DFT results

| Crystal | Space group | Method | Remark | ΔHf [eV atom⁻¹] | measured |
|---|---|---|---|---|---|
| monoclinic ReSn₃S₆Se₂ | Pm | rev-vdW-DF2 | - | -0.40 | - |
| cubic SrGeCl₆ | Fm3̄m | SevenNet-0 (machine-learned potential) | - | -1.41 | - |
| monoclinic strontium titanium oxide Sr₂Ti₃O₈ | C2/m | DFT-PBEsol | - | -3.21 | - |
| trigonal lanthanum platinum indium oxide LaPtInO₆ | P312 | optB88-vdW | - | -1.71 | - |
| rhombohedral intermetallic Ti₃Ag₃Co₂ | R3̄m | DFT-r2SCAN | doubtful: a missing or small moment may come from starting with too little spin, or none | 0.30 | - |
| hexagonal calcium phosphide Ca₃P₂ | P6₃/mmc | PET-OMat-S+D3(BJ) (machine-learned potential) | - | -1.03 | Ca3P2 (phase not stated): formation enthalpy -120.5 kcal/mol, or -1.045 eV/atom |
| cubic praseodymium gallium oxide PrGaO₃ | Pm3̄m | MACE-MPA-0 (machine-learned potential) | - | -2.69 | - |
| tetragonal intermetallic Y₂Cu₄Pb₅ | I4/mmm | r²SCAN+rVV10 | - | -0.15 | - |
| rhombohedral bismuth indium sulfide BiInS₃ | R3m | WC | doubtful: it includes the strain energy of another functional's geometry | -0.46 | - |
| orthorhombic MgGe₂ZnO₄ | Pmm2 | RPA@r²SCAN | - | -1.44 | - |
| trigonal Hg₅CdS₃Se₃ | P3m1 | PET-OMat-S (machine-learned potential) | - | -0.23 | - |
| cubic palladium magnesium boride Pd₆Mg₂B | Fm3̄m | DFT-HSE06 | doubtful: it includes the strain energy of another functional's geometry | -0.76 | - |
| tetragonal intermetallic FeCu₃ | I4/mmm | DFT-PBEsol | - | 0.16 | - |
| V4Fe7RhSi4 | P-43m | DFT-r2SCAN | doubtful | -0.35 | - |
| HfGeO4 | I-4m2 | DFT-r2SCAN | - | -2.77 | - |
| hexagonal intermetallic LaGaSn | P6/mmm | SevenNet-0 (machine-learned potential) | - | -0.57 | - |
| hexagonal ruthenium silicide RuSi | P6₃/mmc | DFT (LDA) | doubtful: it includes the strain energy of another functional's geometry | -0.42 | RuSi (phase not stated): formation enthalpy -0.347 eV/atom (298 K) |
| orthorhombic PtGeF₄ | Pmn2₁ | DFT-PBEsol | - | -1.24 | - |
| orthorhombic sodium tin iodide Na₂SnI₄ | Cmmm | SCAN+rVV10 | - | -1.24 | - |
| orthorhombic intermetallic Ni₂CuSn | Pmmn | mBEEF | - | -0.17 | - |
| Cr3Pt12Al | P4/mmm | PET-OMat-S (machine-learned potential) | - | -0.36 | - |
| trigonal barium strontium platinum oxide BaSrPt₂O₆ | P3m1 | DFT (LDA) | doubtful: it includes the strain energy of another functional's geometry | -1.89 | - |
| monoclinic Pb₂P₂O₇ | C2/m | DFT-PBEsol | - | -2.00 | - |
| monoclinic SnPd₂SeS₂ | C2/m | PET-OMat-S (machine-learned potential) | - | -0.37 | - |